First-principles data

Formula, Space group, Case, Theory, Remark, E_surf [J m⁻²]
V2MoCr, Fm-3m, "(110) surface, 6.3 Å film", DFT (PBEsol), -, 3.17
Ni5Ge, Cmme, "(110) surface, 4.0 Å film", HSE06 hybrid DFT, doubtful: it includes the strain energy of another functional's geometry, 1.37
SrScSn, P4/nmm, "(100) surface, 11.9 Å film", DFT-LDA, doubtful: it includes the strain energy of another functional's geometry, 0.96
hexagonal AlZnV4C2 (11-20) surface, "P-6m2, #187", d_slab = 5.8 Å, DFT-LDA, doubtful: it includes the strain energy of another functional's geometry, 3.35